## tantalum carbide [Fm-3m], randomly distributed substitutional Si on Ta sites, 5.8 per 100 lattice sites, or 12% of the Ta sites, atoms at rest, averaged over directions
r2SCAN + Kubo-Greenwood on PBEsol geometries results
remark: not checked against measurements
residual (zero-temperature) resistivity: 53.7 μΩ-cm
concentration-normalised residual resistivity of the defects: 9.3 μΩ cm per % of sites

## non-crystalline Ti<sub>80</sub>Si<sub>20</sub>, melt-quenched, atoms at rest
LDA + Kubo-Greenwood on PBEsol geometries results
remark: the same calculation in r2SCAN missed its lab check on glasses; a learned potential made the glass
ρ(T → 0): 167 μΩ-cm

## titanium nitride [Fm-3m], randomly distributed substitutional H on N sites, 5.8 per 100 lattice sites, or 12% of the N sites, atoms at rest, averaged over directions
PBEsol + Kubo-Greenwood results
remark: not checked against measurements
residual (zero-temperature) resistivity: 68.4 μΩ-cm
concentration-normalised residual resistivity of the defects: 12 μΩ cm per % of sites

## Ru2Al3 [I4/mmm], randomly placed Al vacancies, 3.0 per 100 lattice sites, or 5% of the Al sites, atoms at rest, averaged over directions
PBEsol + Kubo-Greenwood results
remark: not checked against measurements
residual (zero-temperature) resistivity: 49.9 μΩ-cm
concentration-normalised residual resistivity of the defects: 17 μΩ cm per % of sites

## nickel disilicide [Fm-3m], random distribution of interstitial oxygen, 2.9 per 100 lattice sites, atoms at rest, averaged over directions
LDA + Kubo-Greenwood on PBEsol geometries results
remark: not checked against measurements
residual (zero-temperature) resistivity: 57.8 μΩ-cm
concentration-normalised residual resistivity of the defects: 20 μΩ cm per % of sites

## dimolybdenum nitride [I4<sub>1</sub>/amd], randomly distributed substitutional Cl on N sites, 6.2 per 100 lattice sites, or 19% of the N sites, atoms at rest, averaged over directions
LDA + Kubo-Greenwood on PBEsol geometries results
remark: not checked against measurements; the perfect host distorts too; even the perfect host changes shape in PBEsol, so it may not keep this structure; a cell changed shape, which a film might not allow; not fully relaxed
residual (zero-temperature) resistivity: 114 μΩ-cm
concentration-normalised residual resistivity of the defects: 18 μΩ cm per % of sites

## amorphous Ir80B20, melt-quenched, atoms at rest
r2SCAN + Kubo-Greenwood on PBEsol geometries results
remark: this method missed its lab check on glasses; a learned potential made the glass
ρ(T → 0): 107 μΩ-cm

## ruthenium monosilicide [Pm-3m], random distribution of interstitial oxygen, 11.8 per 100 lattice sites, atoms at rest, averaged over directions
LDA + Kubo-Greenwood on PBEsol geometries results
remark: not checked against measurements; the true value may be far higher, owing to localization; many defects may have changed form on relaxing; a cell changed shape, which a film might not allow
residual (zero-temperature) resistivity: 351 μΩ-cm
concentration-normalised residual resistivity of the defects: 30 μΩ cm per % of sites

## Hf2Si [I4/mcm], randomly placed Hf atoms on Si sites, 6.2 per 100 lattice sites, or 19% of the Si sites, atoms at rest, averaged over directions
r2SCAN + Kubo-Greenwood on PBEsol geometries results
remark: not checked against measurements
residual (zero-temperature) resistivity: 186 μΩ-cm
concentration-normalised residual resistivity of the defects: 30 μΩ cm per % of sites

## titanium [P6<sub>3</sub>/mmc], random distribution of interstitial nitrogen, 6.2 per 100 lattice sites, atoms at rest, averaged over directions
r2SCAN + Kubo-Greenwood on PBEsol geometries results
remark: not checked against measurements; the extrapolation to zero broadening is over 20% unsure
residual (zero-temperature) resistivity: 63.2 μΩ-cm
concentration-normalised residual resistivity of the defects: 10 μΩ cm per % of sites

## ruthenium aluminide [Pm-3m], randomly distributed substitutional Al on Ru sites, 11.8 per 100 lattice sites, or 24% of the Ru sites, atoms at rest, averaged over directions
PBEsol + Kubo-Greenwood results
remark: not checked against measurements
residual (zero-temperature) resistivity: 124 μΩ-cm
concentration-normalised residual resistivity of the defects: 11 μΩ cm per % of sites

## cobalt monosilicide [P2<sub>1</sub>3], random distribution of interstitial carbon, 3.1 per 100 lattice sites, atoms at rest, averaged over directions
r2SCAN + Kubo-Greenwood on PBEsol geometries results
remark: not checked against measurements; unreliable and perhaps mostly an artifact, as the method gives even the perfect crystal a sizable resistivity; the host has few or slow carriers, so it may be off severalfold; the interstitials may not be on their most stable site; another site could change it twofold or more
residual (zero-temperature) resistivity: 417 μΩ-cm
concentration-normalised residual resistivity of the defects: 130 μΩ cm per % of sites

## rhodium [Fm-3m], randomly distributed substitutional P on Rh sites, 2.9 per 100 lattice sites, atoms at rest, averaged over directions
r2SCAN + Kubo-Greenwood on PBEsol geometries results
remark: not checked against measurements
residual (zero-temperature) resistivity: 11.4 μΩ-cm
concentration-normalised residual resistivity of the defects: 4.0 μΩ cm per % of sites

## Pd2Al3 [P-3m1], antisite disorder, long-range order parameter 0.75, where 1 is ordered and 0 random, atoms at rest, averaged over directions
PBEsol + Kubo-Greenwood results
remark: not checked against measurements
residual (zero-temperature) resistivity: 63.6 μΩ-cm

## titanium disilicide [Fddd], randomly distributed substitutional B on Si sites, 6.2 per 100 lattice sites, or 9% of the Si sites, atoms at rest, averaged over directions
r2SCAN + Kubo-Greenwood on PBEsol geometries results
remark: not checked against measurements
residual (zero-temperature) resistivity: 19.0 μΩ-cm
concentration-normalised residual resistivity of the defects: 3.1 μΩ cm per % of sites

## non-crystalline IrAl, melt-quenched, atoms at rest
LDA + Kubo-Greenwood on PBEsol geometries results
remark: the same calculation in r2SCAN missed its lab check on glasses; a learned potential made the glass
ρ(T → 0): 199 μΩ-cm

## pentatitanium trisilicide [P6<sub>3</sub>/mcm], randomly distributed substitutional Si on Ti sites, 6.2 per 100 lattice sites, or 10% of the Ti sites, atoms at rest, averaged over directions
PBEsol + Kubo-Greenwood results
remark: not checked against measurements; may be somewhat high, as the method gives the perfect crystal a resistivity too; the host has few or slow carriers, so it may be off severalfold
residual (zero-temperature) resistivity: 178 μΩ-cm
concentration-normalised residual resistivity of the defects: 28 μΩ cm per % of sites

## non-crystalline Rh<sub>80</sub>O<sub>20</sub>, melt-quenched, atoms at rest
r2SCAN + Kubo-Greenwood on PBEsol geometries results
remark: this method missed its lab check on glasses; a learned potential made the glass
ρ(T → 0): 98.5 μΩ-cm

## titanium monosilicide [Pnma], randomly distributed substitutional Si on Ti sites, 6.2 per 100 lattice sites, or 12% of the Ti sites, atoms at rest, averaged over directions
r2SCAN + Kubo-Greenwood on PBEsol geometries results
remark: not checked against measurements; may be somewhat high, as the method gives the perfect crystal a resistivity too; the host has few or slow carriers, so it may be off severalfold; many defects may have changed form on relaxing
residual (zero-temperature) resistivity: 161 μΩ-cm
concentration-normalised residual resistivity of the defects: 26 μΩ cm per % of sites

## amorphous PdSi, melt-quenched, atoms at rest
r2SCAN + Kubo-Greenwood on PBEsol geometries results
remark: this method missed its lab check on glasses; a learned potential made the glass
ρ(T → 0): 158 μΩ-cm

## Al3Nb [I4/mmm], randomly placed interstitial O atoms, D022 structure, 6.2 per 100 lattice sites, atoms at rest, averaged over directions
LDA + Kubo-Greenwood on PBEsol geometries results
remark: not checked against measurements; over 15% unsure, as the sampled cells differ; the extrapolation to zero broadening is over 20% unsure; the cells have too few levels near the Fermi level for a sure extrapolation; the true value may be far higher, owing to localization; the host has few or slow carriers, so it may be off severalfold
residual (zero-temperature) resistivity: 427 μΩ-cm
concentration-normalised residual resistivity of the defects: 68 μΩ cm per % of sites

## tungsten [Im-3m], random distribution of interstitial hydrogen, 3.0 per 100 lattice sites, atoms at rest, averaged over directions
PBEsol + Kubo-Greenwood results
remark: not checked against measurements; the extrapolation to zero broadening is over 20% unsure
residual (zero-temperature) resistivity: 2.0 μΩ-cm
concentration-normalised residual resistivity of the defects: 0.67 μΩ cm per % of sites

## Al3Ti [I4/mmm], randomly placed Ti vacancies, D022 structure, 6.2 per 100 lattice sites, or 25% of the Ti sites, atoms at rest, averaged over directions
PBEsol + Kubo-Greenwood results
remark: not checked against measurements
residual (zero-temperature) resistivity: 137 μΩ-cm
concentration-normalised residual resistivity of the defects: 22 μΩ cm per % of sites

## lithium aluminide [Fd-3m], anti-site disordering, long-range order parameter 0.75, where 1 is ordered and 0 random, atoms at rest, averaged over directions
r2SCAN + Kubo-Greenwood on PBEsol geometries results
remark: not checked against measurements
residual (zero-temperature) resistivity: 103 μΩ-cm